According to r²SCAN+rVV10, a shorted capacitor of wurtzite Al0.67Sc0.33N (0001) between Zr(0001) electrodes (8 cation planes thick, ordered alloy with zigzag chains of the rarer cation, hcp Zr strained to fit the film, single domain, planes counted from the interface that the polarization points away from) (remark: not checked against measurements; an interface reacted) has a density of states at the Fermi level in cation plane 1 of 0.13 per eV per cation, a density of states at the Fermi level in cation plane 2 of 0.041 per eV per cation, a density of states at the Fermi level in cation plane 3 of 0.0087 per eV per cation, a density of states at the Fermi level in cation plane 4 of 0.0019 per eV per cation, a density of states at the Fermi level in cation plane 5 of 0.00092 per eV per cation and a density of states at the Fermi level in cation plane 6 of 0.0053 per eV per cation. At the r²SCAN+rVV10 level, polar o-phase (Pca21) Hf0.5Zr0.5O2(001) with CoSi2(110) top and bottom contacts shorted together (8 cation planes thick, ordered alloy, fluorite-type CoSi2 strained to fit the film, abrupt single-domain model, polarization counted from cubic fluorite, planes counted from the interface that the polarization points away from) (remark: not checked against measurements) shows a density of states at the Fermi level in cation plane 1 of 0.084 per eV per cation, a density of states at the Fermi level in cation plane 2 of 0.0036 per eV per cation, a density of states at the Fermi level in cation plane 3 of 0.00025 per eV per cation, a density of states at the Fermi level in cation plane 4 of 2.3e-05 per eV per cation, a density of states at the Fermi level in cation plane 5 of 3.6e-05 per eV per cation and a density of states at the Fermi level in cation plane 6 of 0.00041 per eV per cation. According to r²SCAN+rVV10, a zero-bias junction of w-AlN(0001) with Ti-terminated TiN(111) on both sides (16 cation layers, rock-salt TiN strained to match the film, abrupt interfaces, single domain, layers numbered along the polarization direction) (remark: not checked against measurements) has a density of states at the Fermi level in cation plane 1 of 0.027 per eV per cation, a density of states at the Fermi level in cation plane 2 of 0.0016 per eV per cation, a density of states at the Fermi level in cation plane 3 of 0.00022 per eV per cation, a density of states at the Fermi level in cation plane 4 of 2.1e-05 per eV per cation, a density of states at the Fermi level in cation plane 5 of 1.5e-06 per eV per cation and a density of states at the Fermi level in cation plane 6 of 2.2e-07 per eV per cation. According to r²SCAN+rVV10, a shorted capacitor of tetragonal (P4mm) BaTiO3 (001) between Ir(001) electrodes (16 cation planes thick, ending in TiO2 below and BaO above, fcc Ir strained to fit the film, abrupt single-domain model, polarized away from the top interface, planes counted from the interface that the polarization points away from) (remark: not checked against measurements) has a density of states at the Fermi level in cation plane 1 of 0.057 per eV per cation, a density of states at the Fermi level in cation plane 2 of 0.059 per eV per cation, a density of states at the Fermi level in cation plane 3 of 0.00097 per eV per cation, a density of states at the Fermi level in cation plane 4 of 0.054 per eV per cation, a density of states at the Fermi level in cation plane 5 of 0.00088 per eV per cation and a density of states at the Fermi level in cation plane 6 of 0.081 per eV per cation. According to r²SCAN+rVV10, a short-circuited SrNbO3/KNbO3/SrNbO3 (001) capacitor with a tetragonal P4mm film and NbO2-terminated electrodes (17 cation planes thick, ending in KO, cubic perovskite SrNbO3 strained to fit the film, abrupt single-domain model, polarity named as it started, planes counted from the interface that the polarization points away from) (remark: not checked against measurements; the film lost most of its polarization as it relaxed) has a density of states at the Fermi level in cation plane 1 of 0.0033 per eV per cation, a density of states at the Fermi level in cation plane 2 of 0.45 per eV per cation, a density of states at the Fermi level in cation plane 3 of 0.0052 per eV per cation, a density of states at the Fermi level in cation plane 4 of 0.33 per eV per cation, a density of states at the Fermi level in cation plane 5 of 0.0050 per eV per cation and a density of states at the Fermi level in cation plane 6 of 0.42 per eV per cation. At the r²SCAN+rVV10 level, a wurtzite-phase GaN (0001) layer between two grounded N-terminated WN (0001) contacts (t = 8 cation planes, WN (NiAs type) strained to film, abrupt, single-domain, planes numbered along +P) (remark: not checked against measurements; an electrode reconstructed) shows a density of states at the Fermi level in cation plane 1 of 0.016 per eV per cation, a density of states at the Fermi level in cation plane 2 of 0.0026 per eV per cation, a density of states at the Fermi level in cation plane 3 of 0.00064 per eV per cation, a density of states at the Fermi level in cation plane 4 of 0.00029 per eV per cation, a density of states at the Fermi level in cation plane 5 of 0.00052 per eV per cation and a density of states at the Fermi level in cation plane 6 of 0.0016 per eV per cation. At the r²SCAN+rVV10 level, a shorted capacitor of polar (Pca21) Hf0.5Zr0.5O2 (111) between Ru(0001) electrodes (6 cation planes thick, ordered alloy, hcp Ru strained to fit the film, abrupt single-domain model, polarization counted from cubic fluorite, polarized from bottom to top, with one added O atom just above cation plane 1 from the bottom (by its place in the cubic fluorite), one per 45 Å², neutral cell, planes counted from the interface that the polarization points away from) (remark: not checked against measurements; the defect is spread over several sites) shows a density of states at the Fermi level in cation plane 1 of 0.018 per eV per cation, a density of states at the Fermi level in cation plane 2 of 0.00096 per eV per cation, a density of states at the Fermi level in cation plane 3 of 6e-05 per eV per cation, a density of states at the Fermi level in cation plane 4 of 0.00028 per eV per cation, a density of states at the Fermi level in cation plane 5 of 0.0054 per eV per cation and a density of states at the Fermi level in cation plane 6 of 0.11 per eV per cation. At the r²SCAN+rVV10 level, a shorted FeCAP made of (001)-oriented Pca21 Hf0.5Zr0.5O2 and Mo(110) electrodes (8 cation planes thick, ordered alloy, bcc Mo strained to fit the film, abrupt single-domain model, polarization counted from cubic fluorite, with Y in place of all the outermost cations and 1/2 O removed for each outermost cation at its top interface, polarized toward the top interface, planes counted from the interface that the polarization points away from) (remark: not checked against measurements) shows a density of states at the Fermi level in cation plane 1 of 0.10 per eV per cation, a density of states at the Fermi level in cation plane 2 of 0.0063 per eV per cation, a density of states at the Fermi level in cation plane 3 of 0.00036 per eV per cation, a density of states at the Fermi level in cation plane 4 of 3.8e-05 per eV per cation, a density of states at the Fermi level in cation plane 5 of 9.2e-05 per eV per cation and a density of states at the Fermi level in cation plane 6 of 0.0010 per eV per cation. At the r²SCAN+rVV10 level, a shorted FeCAP made of (001)-oriented Pca21 Hf0.5Zr0.5O2 and W(110) electrodes (8 cation planes thick, ordered alloy, bcc W strained to fit the film, abrupt single-domain model, polarization counted from cubic fluorite, with 1 O removed for each outermost cation at its top interface, polarized toward the top interface, planes counted from the interface that the polarization points away from) (remark: not checked against measurements) shows a density of states at the Fermi level in cation plane 1 of 0.13 per eV per cation, a density of states at the Fermi level in cation plane 2 of 0.0090 per eV per cation, a density of states at the Fermi level in cation plane 3 of 0.00057 per eV per cation, a density of states at the Fermi level in cation plane 4 of 0.00010 per eV per cation, a density of states at the Fermi level in cation plane 5 of 0.00056 per eV per cation and a density of states at the Fermi level in cation plane 6 of 0.0070 per eV per cation. According to r²SCAN+rVV10, the short-circuited Ir/KNbO3/Ir heterostructure (tetragonal P4mm film, all layers (001)-oriented) (17 cation planes thick, ending in NbO2, fcc Ir strained to fit the film, abrupt single-domain model, planes counted from the interface that the polarization points away from) (remark: not checked against measurements) has a density of states at the Fermi level in cation plane 1 of 0.22 per eV per cation, a density of states at the Fermi level in cation plane 2 of 0.0047 per eV per cation, a density of states at the Fermi level in cation plane 3 of 0.0056 per eV per cation, a density of states at the Fermi level in cation plane 4 of 9.3e-05 per eV per cation, a density of states at the Fermi level in cation plane 5 of 0.0017 per eV per cation and a density of states at the Fermi level in cation plane 6 of 4.8e-05 per eV per cation. According to r²SCAN+rVV10, a shorted capacitor of wurtzite AlN (0001) between W(110) electrodes (8 cation planes thick, bcc W strained to fit the film, abrupt single-domain model, planes counted from the interface that the polarization points away from) (remark: not checked against measurements) has a density of states at the Fermi level in cation plane 1 of 0.011 per eV per cation, a density of states at the Fermi level in cation plane 2 of 0.00092 per eV per cation, a density of states at the Fermi level in cation plane 3 of 9.7e-05 per eV per cation, a density of states at the Fermi level in cation plane 4 of 1.4e-05 per eV per cation, a density of states at the Fermi level in cation plane 5 of 4.2e-05 per eV per cation and a density of states at the Fermi level in cation plane 6 of 0.00055 per eV per cation. According to r²SCAN+rVV10, a shorted capacitor of wurtzite Al0.67Sc0.33N (0001) between Pt(111) electrodes (8 cation planes thick, ordered alloy with zigzag chains of the rarer cation, at +2% biaxial strain, fcc Pt strained to fit the film, abrupt single-domain model, planes counted from the interface that the polarization points away from) (remark: not checked against measurements) has a density of states at the Fermi level in cation plane 1 of 0.022 per eV per cation, a density of states at the Fermi level in cation plane 2 of 0.0051 per eV per cation, a density of states at the Fermi level in cation plane 3 of 0.00058 per eV per cation, a density of states at the Fermi level in cation plane 4 of 0.00019 per eV per cation, a density of states at the Fermi level in cation plane 5 of 0.00038 per eV per cation and a density of states at the Fermi level in cation plane 6 of 0.0013 per eV per cation. According to r²SCAN+rVV10, a shorted capacitor of tetragonal (P4mm) PbTiO3 (001) between TiN(001) electrodes (16 cation planes thick, ending in TiO2 below and PbO above, rock-salt TiN strained to fit the film, abrupt single-domain model, polarized toward the top interface, planes counted from the interface that the polarization points away from) (remark: not checked against measurements; the electrode is strained by up to 8.1%) has a density of states at the Fermi level in cation plane 1 of 0.41 per eV per cation, a density of states at the Fermi level in cation plane 2 of 0.0041 per eV per cation, a density of states at the Fermi level in cation plane 3 of 0.26 per eV per cation, a density of states at the Fermi level in cation plane 4 of 0.0023 per eV per cation, a density of states at the Fermi level in cation plane 5 of 0.19 per eV per cation and a density of states at the Fermi level in cation plane 6 of 0.0021 per eV per cation. According to r²SCAN+rVV10, a zero-bias junction of w-AlN(0001) with O-terminated IrO2(101) on both sides (8 cation planes thick, rutile IrO2 strained to fit the film, single domain, planes counted from the interface that the polarization points away from) (remark: not checked against measurements; an electrode reconstructed; an interface reacted) has a density of states at the Fermi level in cation plane 1 of 0.0077 per eV per cation, a density of states at the Fermi level in cation plane 2 of 0.00051 per eV per cation, a density of states at the Fermi level in cation plane 3 of 6.5e-05 per eV per cation, a density of states at the Fermi level in cation plane 4 of 1.1e-05 per eV per cation, a density of states at the Fermi level in cation plane 5 of 2.5e-05 per eV per cation and a density of states at the Fermi level in cation plane 6 of 0.00023 per eV per cation. At the r²SCAN+rVV10 level, the short-circuited Pt/PbTiO3/Pt heterostructure (tetragonal P4mm film, all layers (001)-oriented) (17 cation planes thick, ending in TiO2, at -2% biaxial strain, fcc Pt strained to fit the film, abrupt single-domain model, planes counted from the interface that the polarization points away from) (remark: not checked against measurements) shows a density of states at the Fermi level in cation plane 1 of 0.034 per eV per cation, a density of states at the Fermi level in cation plane 2 of 0.0024 per eV per cation, a density of states at the Fermi level in cation plane 3 of 0.00043 per eV per cation, a density of states at the Fermi level in cation plane 4 of 3.4e-05 per eV per cation, a density of states at the Fermi level in cation plane 5 of 9.7e-06 per eV per cation and a density of states at the Fermi level in cation plane 6 of 1.6e-06 per eV per cation. At the r²SCAN+rVV10 level, a shorted capacitor of wurtzite AlN (0001) between Al-ended NiAl(001) electrodes (8 cation planes thick, CsCl-type NiAl strained to fit the film, abrupt single-domain model, planes counted from the interface that the polarization points away from) (remark: not checked against measurements; the electrode is strained by up to 6.0%) shows a density of states at the Fermi level in cation plane 1 of 0.0048 per eV per cation, a density of states at the Fermi level in cation plane 2 of 0.00044 per eV per cation, a density of states at the Fermi level in cation plane 3 of 3.9e-05 per eV per cation, a density of states at the Fermi level in cation plane 4 of 9e-06 per eV per cation, a density of states at the Fermi level in cation plane 5 of 5.3e-05 per eV per cation and a density of states at the Fermi level in cation plane 6 of 0.00024 per eV per cation. At the r²SCAN+rVV10 level, a shorted capacitor of polar (Pca21) ZrO2 (111) between Mo(111) electrodes (6 cation planes thick, bcc Mo strained to fit the film, abrupt single-domain model, polarization counted from cubic fluorite, planes counted from the interface that the polarization points away from) (remark: not checked against measurements; the electrode is strained by up to 6.8%) shows a density of states at the Fermi level in cation plane 1 of 0.096 per eV per cation, a density of states at the Fermi level in cation plane 2 of 0.0056 per eV per cation, a density of states at the Fermi level in cation plane 3 of 0.00032 per eV per cation, a density of states at the Fermi level in cation plane 4 of 0.00035 per eV per cation, a density of states at the Fermi level in cation plane 5 of 0.0052 per eV per cation and a density of states at the Fermi level in cation plane 6 of 0.093 per eV per cation. According to r²SCAN+rVV10, a shorted capacitor of wurtzite ZnO (0001) between N-ended NbN(111) electrodes (8 cation planes thick, rock-salt NbN strained to fit the film, abrupt single-domain model, planes counted from the interface that the polarization points away from) (remark: not checked against measurements; an electrode reconstructed) has a density of states at the Fermi level in cation plane 1 of 0.0066 per eV per cation, a density of states at the Fermi level in cation plane 2 of 0.0012 per eV per cation, a density of states at the Fermi level in cation plane 3 of 0.00054 per eV per cation, a density of states at the Fermi level in cation plane 4 of 0.00040 per eV per cation, a density of states at the Fermi level in cation plane 5 of 0.00042 per eV per cation and a density of states at the Fermi level in cation plane 6 of 0.00077 per eV per cation. According to r²SCAN+rVV10, a shorted capacitor of polar (Pca21) Hf0.5Zr0.5O2 (001) between Cu(110) electrodes (8 cation planes thick, ordered alloy, fcc Cu strained to fit the film, abrupt single-domain model, polarization counted from cubic fluorite, planes counted from the interface that the polarization points away from) (remark: not checked against measurements) has a density of states at the Fermi level in cation plane 1 of 0.050 per eV per cation, a density of states at the Fermi level in cation plane 2 of 0.0031 per eV per cation, a density of states at the Fermi level in cation plane 3 of 0.00019 per eV per cation, a density of states at the Fermi level in cation plane 4 of 1.9e-05 per eV per cation, a density of states at the Fermi level in cation plane 5 of 5.1e-05 per eV per cation and a density of states at the Fermi level in cation plane 6 of 0.00066 per eV per cation. At the r²SCAN+rVV10 level, the short-circuited Al/KNbO3/Al heterostructure (tetragonal P4mm film, all layers (001)-oriented) (16 cation planes thick, ending in NbO2 below and KO above, fcc Al strained to fit the film, abrupt single-domain model, polarized toward the top interface, planes counted from the interface that the polarization points away from) (remark: not checked against measurements; an electrode reconstructed) shows a density of states at the Fermi level in cation plane 1 of 0.35 per eV per cation, a density of states at the Fermi level in cation plane 2 of 0.0066 per eV per cation, a density of states at the Fermi level in cation plane 3 of 0.48 per eV per cation, a density of states at the Fermi level in cation plane 4 of 0.0053 per eV per cation, a density of states at the Fermi level in cation plane 5 of 0.30 per eV per cation and a density of states at the Fermi level in cation plane 6 of 0.0041 per eV per cation. At the r²SCAN+rVV10 level, a short-circuited SrRuO3/BaTiO3/SrRuO3 (001) capacitor with a tetragonal P4mm film and RuO2-terminated electrodes (21 cation planes thick, ending in BaO, cubic perovskite SrRuO3 strained to fit the film, abrupt single-domain model, planes counted from the interface that the polarization points away from) (remark: not checked against measurements) shows a density of states at the Fermi level in cation plane 1 of 0.025 per eV per cation, a density of states at the Fermi level in cation plane 2 of 0.024 per eV per cation, a density of states at the Fermi level in cation plane 3 of 0.00092 per eV per cation, a density of states at the Fermi level in cation plane 4 of 0.00094 per eV per cation, a density of states at the Fermi level in cation plane 5 of 1.8e-05 per eV per cation and a density of states at the Fermi level in cation plane 6 of 4.7e-05 per eV per cation. According to r²SCAN+rVV10, the Nb(110)/w-Al0.67Sc0.33N(0001)/Nb(110) capacitor in short circuit (8 cation planes thick, ordered alloy with zigzag chains of the rarer cation, bcc Nb strained to fit the film, abrupt single-domain model, planes counted from the interface that the polarization points away from) (remark: not checked against measurements; the electrode is strained by up to 5.1%) has a density of states at the Fermi level in cation plane 1 of 0.058 per eV per cation, a density of states at the Fermi level in cation plane 2 of 0.0061 per eV per cation, a density of states at the Fermi level in cation plane 3 of 0.00094 per eV per cation, a density of states at the Fermi level in cation plane 4 of 0.00019 per eV per cation, a density of states at the Fermi level in cation plane 5 of 0.00041 per eV per cation and a density of states at the Fermi level in cation plane 6 of 0.0022 per eV per cation. At the r²SCAN+rVV10 level, a zero-bias junction of w-Al0.67Sc0.33N(0001) with Co-terminated CoAl(001) on both sides (8 cation planes thick, ordered alloy with zigzag chains of the rarer cation, CsCl-type CoAl strained to fit the film, abrupt single-domain model, planes counted from the interface that the polarization points away from) (remark: not checked against measurements) shows a density of states at the Fermi level in cation plane 1 of 0.035 per eV per cation, a density of states at the Fermi level in cation plane 2 of 0.0036 per eV per cation, a density of states at the Fermi level in cation plane 3 of 0.00043 per eV per cation, a density of states at the Fermi level in cation plane 4 of 6.4e-05 per eV per cation, a density of states at the Fermi level in cation plane 5 of 9.8e-05 per eV per cation and a density of states at the Fermi level in cation plane 6 of 0.00052 per eV per cation. According to r²SCAN+rVV10, a shorted capacitor of polar (Pca21) Hf0.5Zr0.5O2 (001) between C-ended TaC(111) electrodes (8 cation planes thick, ordered alloy, rock-salt TaC strained to fit the film, single domain, polarization counted from cubic fluorite, planes counted from the interface that the polarization points away from) (remark: not checked against measurements; an electrode reconstructed; an interface reacted) has a density of states at the Fermi level in cation plane 1 of 0.036 per eV per cation, a density of states at the Fermi level in cation plane 2 of 0.0019 per eV per cation, a density of states at the Fermi level in cation plane 3 of 0.00013 per eV per cation, a density of states at the Fermi level in cation plane 4 of 8.1e-06 per eV per cation, a density of states at the Fermi level in cation plane 5 of 1.3e-05 per eV per cation and a density of states at the Fermi level in cation plane 6 of 0.00017 per eV per cation. According to r²SCAN+rVV10, a metal-ferroelectric-metal stack of (111)-oriented Pca2_1 Hf0.5Zr0.5O2 and Ir(111) electrodes at zero bias (ordered alloy, 4 cation layers thick, Ir (fcc) strained to the film's in-plane lattice, single-domain state, abrupt interfaces, polarization zero at cubic fluorite, layer 1 on the negative bound-charge side) (remark: not checked against measurements) has a density of states at the Fermi level in cation plane 1 of 0.053 per eV per cation, a density of states at the Fermi level in cation plane 2 of 0.0033 per eV per cation, a density of states at the Fermi level in cation plane 3 of 0.0043 per eV per cation and a density of states at the Fermi level in cation plane 4 of 0.074 per eV per cation. According to r²SCAN+rVV10, the short-circuited NbN(111)/Pca2_1-Hf0.5Zr0.5O2(001)/NbN(111) heterostructure with each electrode terminated by its Nb plane (8 cation planes thick, ordered alloy, rock-salt NbN strained to fit the film, abrupt single-domain model, polarization counted from cubic fluorite, planes counted from the interface that the polarization points away from) (remark: not checked against measurements; an electrode reconstructed) has a density of states at the Fermi level in cation plane 1 of 0.21 per eV per cation, a density of states at the Fermi level in cation plane 2 of 0.015 per eV per cation, a density of states at the Fermi level in cation plane 3 of 0.0016 per eV per cation, a density of states at the Fermi level in cation plane 4 of 0.00032 per eV per cation, a density of states at the Fermi level in cation plane 5 of 0.0012 per eV per cation and a density of states at the Fermi level in cation plane 6 of 0.014 per eV per cation. According to r²SCAN+rVV10, the Mo(110)/w-AlN(0001)/Mo(110) capacitor in short circuit (12 cation planes thick, bcc Mo strained to fit the film, abrupt single-domain model, planes counted from the interface that the polarization points away from) (remark: not checked against measurements) has a density of states at the Fermi level in cation plane 1 of 0.0087 per eV per cation, a density of states at the Fermi level in cation plane 2 of 0.00066 per eV per cation, a density of states at the Fermi level in cation plane 3 of 6.7e-05 per eV per cation, a density of states at the Fermi level in cation plane 4 of 6.9e-06 per eV per cation, a density of states at the Fermi level in cation plane 5 of 6.3e-07 per eV per cation and a density of states at the Fermi level in cation plane 6 of 1.6e-07 per eV per cation. According to r²SCAN+rVV10, a shorted FeCAP made of (001)-oriented Pca21 HfO2 and Mo(110) electrodes (4 cation planes thick, bcc Mo strained to fit the film, abrupt single-domain model, polarization counted from cubic fluorite, planes counted from the interface that the polarization points away from) (remark: not checked against measurements) has a density of states at the Fermi level in cation plane 1 of 0.094 per eV per cation, a density of states at the Fermi level in cation plane 2 of 0.0062 per eV per cation, a density of states at the Fermi level in cation plane 3 of 0.0083 per eV per cation and a density of states at the Fermi level in cation plane 4 of 0.20 per eV per cation. At the r²SCAN+rVV10 level, a shorted capacitor of polar (Pca21) Hf0.5Zr0.5O2 (001) between Pt(110) electrodes (8 cation planes thick, ordered alloy, fcc Pt strained to fit the film, abrupt single-domain model, polarization counted from cubic fluorite, polarized from bottom to top, with one O vacancy in the outermost layer at the top interface, one per 79 Å², neutral cell, planes counted from the interface that the polarization points away from) (remark: not checked against measurements; the electrode is strained by up to 5.7%; an electrode reconstructed) shows a density of states at the Fermi level in cation plane 1 of 0.033 per eV per cation, a density of states at the Fermi level in cation plane 2 of 0.0029 per eV per cation, a density of states at the Fermi level in cation plane 3 of 0.00017 per eV per cation, a density of states at the Fermi level in cation plane 4 of 1.3e-05 per eV per cation, a density of states at the Fermi level in cation plane 5 of 2.1e-05 per eV per cation and a density of states at the Fermi level in cation plane 6 of 0.00028 per eV per cation. At the r²SCAN+rVV10 level, a zero-bias junction of w-GaN(0001) with O-terminated RuO2(101) on both sides (8 cation planes thick, rutile RuO2 strained to fit the film, single domain, planes counted from the interface that the polarization points away from) (remark: not checked against measurements; the electrode is strained by up to 5.2%; an electrode reconstructed; an interface reacted) shows a density of states at the Fermi level in cation plane 1 of 0.026 per eV per cation, a density of states at the Fermi level in cation plane 2 of 0.0023 per eV per cation, a density of states at the Fermi level in cation plane 3 of 0.00043 per eV per cation, a density of states at the Fermi level in cation plane 4 of 0.00017 per eV per cation, a density of states at the Fermi level in cation plane 5 of 0.00041 per eV per cation and a density of states at the Fermi level in cation plane 6 of 0.0019 per eV per cation. According to r²SCAN+rVV10, a shorted capacitor of polar (Pca21) ZrO2 (001) between Zr-ended ZrN(111) electrodes (8 cation planes thick, rock-salt ZrN strained to fit the film, abrupt single-domain model, polarization counted from cubic fluorite, planes counted from the interface that the polarization points away from) (remark: not checked against measurements; the electrode is strained by up to 6.2%) has a density of states at the Fermi level in cation plane 1 of 0.11 per eV per cation, a density of states at the Fermi level in cation plane 2 of 0.013 per eV per cation, a density of states at the Fermi level in cation plane 3 of 0.0022 per eV per cation, a density of states at the Fermi level in cation plane 4 of 0.0041 per eV per cation, a density of states at the Fermi level in cation plane 5 of 0.019 per eV per cation and a density of states at the Fermi level in cation plane 6 of 0.20 per eV per cation. According to r²SCAN+rVV10, a zero-bias junction of w-Al0.75Y0.25N(0001) with Nb-terminated NbN(111) on both sides (NbN in the rock-salt structure constrained to the film's in-plane cell, ordered alloy 8 cationic layers thick with minority cations along zigzag chains, one domain, sharp interfaces, polarization directed away from the electrode next to the first layer) (remark: not checked against measurements; the electrode is strained by up to 7.4%; an electrode reconstructed) has a density of states at the Fermi level in cation plane 1 of 0.022 per eV per cation, a density of states at the Fermi level in cation plane 2 of 0.0015 per eV per cation, a density of states at the Fermi level in cation plane 3 of 0.00021 per eV per cation, a density of states at the Fermi level in cation plane 4 of 3e-05 per eV per cation, a density of states at the Fermi level in cation plane 5 of 6.6e-05 per eV per cation and a density of states at the Fermi level in cation plane 6 of 0.00042 per eV per cation.